Calculated properties

Compound; Symmetry; System; Theory; Remark; Result
ZrS; P4/nmm, no. 129; W_{Zr} center, substituted fraction x = 1/16; r²SCAN+SOC; doubtful: it includes the strain energy of another functional's geometry; substitution energy 3.54 eV
BaZn2InSn; P4/nmm; (100) surface, 4.6 Å film; r²SCAN+SOC; -; surface formation energy 0.74 J/m2
KMnCl3(001) surface; P2_1/m, no. 11; 8.0 Å thick; r2SCAN; not the ground state; EA 2.86 eV
HfVMn4; F-43m, no. 216; Ta_{Hf} center, substituted fraction x = 1/4; LDA; doubtful: it includes the strain energy of another functional's geometry; substitution energy -0.07 eV